{"compound": "bare rutile SnO2(110)", "system": "etch step *SnBr + HBr(g) → *SnBr-Br + H (on 1 O) (HBr splitting its H-Br bond; once the site has reacted with 1 HBr), 1.29 nm² cell", "method": "RPBE//r2SCAN+rVV10", "remark": "not checked against measurements; other bonds change too; sensitive to the slab's thickness; the product isn't quite the equation's", "reaction energy (from the separated reactants to the product) [eV]": 0.30}
{"compound": "oxygen-vacancy–sulfur complex near the interface of an amorphous HfO2 film on amorphous InGaZnO4", "system": "in the amorphous HfO2, 5.7 Å away from interface 1", "method": "HSE06 hybrid DFT", "remark": "one site in one model; a metastable level; the passivant doesn't stay bonded at the defect; the defect moves or rebonds away from this site; includes a wider rearrangement of the stack; its depth differs with its charge; this method missed its lab check", "transition level above valence band of amorphous InGaZnO4 (+3/+2) [eV]": 1.54}
{"compound": "initially unpassivated ZrN(100) with oxygen adsorbed to an areal density of 28.6 atoms/nm²", "system": "removal of one surface atom as NO(g), lateral cell area of 0.84 nm²", "method": "RPBE//r2SCAN+rVV10", "remark": "not checked against measurements; a rebuilt layer, which a real surface needn't reach; an upper bound; its electronic state is in doubt; the slab may be too thin", "removal energy (at the easiest site found, with any ligands taken from the surface) [eV]": 4.89}
{"compound": "α-cristobalite SiO2(101) with 4.9 single silanols per nm²", "system": "Sb atom (in C6H18SbSi2Zn; bonded to Zn and 2 Si) of the adsorbed product of the step O-ZnCl* + Sb(SiMe3)3 → O-Zn(Sb(SiMe3)2)* + SiMe3Cl (earlier: ZnCl2 binds at O-H and loses Cl as HCl), coverage 0.61 per nm²", "method": "HSE06 ΔSCF on r2SCAN+rVV10 geometries", "remark": "its lab check passed, but had no case like this; its calibration, in a metal, may not carry over; the product may have lower forms", "core-level Sb 3d5/2 binding energy (from the vacuum level of the adsorbate-free surface, calibrated to one measured line) [eV]": 533.20}
{"compound": "Sr/Hf co-substituted GaN in the layered hexagonal phase, kept flat, with cation-site fractions of 4.17% and 4.17%, respectively", "system": "fully relaxed Ga44Sr2Hf2N48 supercell, one special quasi-random structure", "method": "r2SCAN+rVV10", "remark": "not checked against measurements", "lattice constant a [Å]": 3.359, "lattice constant c [Å]": 4.719}
{"compound": "short-circuited TaN(111)/Al0.86B0.14N(0001)/TaN(111) capacitor with a wurtzite film and Ta-terminated electrodes", "system": "thickness: 8 cation planes, alloy ordering: zigzag chains of the minority cation, electrodes: B1 TaN strained to the film, domain state: single", "method": "r2SCAN+rVV10", "remark": "not checked against measurements; an interface reacted", "out-of-plane electric field in the film (negative if it opposes the polarization) [MV/cm]": 0.5}
{"compound": "intermetallic ZrAl3", "space_group": "#139", "system": "(101) surface, D023 structure, 15.6 Å slab, with a stepped cut in a cell of 8.00 × 9.06 Å at 77°", "method": "r2SCAN meta-GGA", "work function (the lower of its 2 distinct values) [eV]": 4.02, "work function (the higher of its 2 distinct values) [eV]": 4.16}
{"compound": "the reaction SiH3CH3* → SiH2CH3* + H* on Si-terminated Mo3Si(110) precovered with 3.7 PF3 per nm²", "system": "1.35 nm² cell", "method": "optB88-vdW//rev-vdW-DF2", "remark": "the same calculation in rev-vdW-DF2 missed its lab check on clean surfaces' barriers; the saddle has no imaginary mode on a rigid slab; the layer rearranges into a higher form than its reference, and a lower one may exist", "energy of the transition state relative to the gas-phase reactant [eV]": -0.72, "energy of the transition state less that on the clean surface, both relative to the gas [eV]": 0.20}
{"compound": "non-crystalline Ga-Zn oxide of metal composition Ga:Zn = 5:1", "system": "O atom (bonded to 2 Ga and 1 Zn; 2.61 Å from the defect) at interstitial H (charge -1; as H on metal; nearest metals Ga at 1.6 Å, Zn at 1.9 Å, Ga at 3.0 Å, Ga at 3.2 Å and Ga at 3.2 Å)", "method": "r2SCAN meta-GGA", "remark": "not checked against measurements; a learned potential made the glass; usually not the lowest form at this charge; without the cell's charged background, about 0.2 eV higher per unit of positive charge; with the core hole its sign may differ", "initial-state O 1s binding-energy shift (relative to its element's mean in the defect-free film) [eV]": -0.28, "initial-state O 1s binding-energy shift (relative to the same atom without the defect) [eV]": -0.33}
{"compound": "Mo substitution for Si at the (131) TB of C54 TiSi2", "system": "one impurity atom per 0.73 nm², a being the shortest cell edge and c the longest", "method": "r2SCAN meta-GGA", "remark": "not checked against measurements; the solute relaxes over 1 Å off that site", "segregation energy from a substitutional site in bulk TiSi2 (negative if bound) (most stable site) [eV]": -1.08}
{"compound": "CHCCHC* → CCHCC* + H* on Ir(100)", "method": "r2SCAN+rVV10//rev-vdW-DF2", "remark": "not checked against measurements", "reaction energy (each species adsorbed separately) [eV]": 0.25}
{"compound": "Ta2AlC", "space_group": "P63/mmc", "system": "Ni on C's site", "method": "r2SCAN meta-GGA", "magnetic moment of Ni [μB]": 0, "relaxation volume [Å³]": 12.2, "shortest Ni-Ta distance [Å]": 2.31}